Within DFT (r2SCAN), Zn3OF4 (Cc) is found to have a closest Zn–O contact distance of 1.85 angstrom and a closest Zn–F contact distance of 2.01 angstrom.
Ag2ZnAl3 (P4/mmm) was studied in DFT (r2SCAN), where its closest Zn–Al contact distance equals 2.81 angstrom and its closest Ag–Al contact distance equals 2.83 angstrom.
AuSc4C2P (P-6m2) was studied in DFT (r2SCAN), where its closest Sc–C contact distance equals 2.26 angstrom, its closest Sc–P contact distance equals 2.64 angstrom and its closest Sc–Au contact distance equals 2.94 angstrom.
Within r2SCAN+rVV10, RhSiTe3 (R-3) is found to have a NN Si–Si separation of 2.27 angstrom, a closest Si–Te contact distance of 2.54 angstrom and a closest Rh–Te contact distance of 2.68 angstrom.
CrLa2O6 (C2/c) was studied in DFT (r2SCAN), where its closest Cr–O contact distance equals 1.63 angstrom and its closest La–O contact distance equals 2.37 angstrom.
Li2Co(CO3)(SO4) (P21/m) was studied in r2SCAN+U, where its closest C–O contact distance equals 1.26 angstrom, its closest S–O contact distance equals 1.47 angstrom, its closest Li–O contact distance equals 1.98 angstrom and its closest Co–O contact distance equals 2.06 angstrom.
IrNaCs2F6 (R-3m) was studied in DFT (r2SCAN), where its closest Ir–F contact distance equals 2.02 angstrom, its closest Na–F contact distance equals 2.22 angstrom and its closest Cs–F contact distance equals 3.13 angstrom.
Within r2SCAN+U, Co2CsP6O18 (C2/m) is found to have a closest P–O contact distance of 1.49 angstrom, a closest Co–O contact distance of 2.00 angstrom and a closest Cs–O contact distance of 3.29 angstrom.